Calculated properties

With PBE0@PBE, we obtain for indium(I) iodide [Cmcm, no. 63] a calculated smallest direct gap of 2.431 eV. Calculations on the (10-10) surface of ScAlN2 [R-3m] (4.4 Å film) with DFT-HSE06 yield a calculated smallest direct gap of 1.016 eV.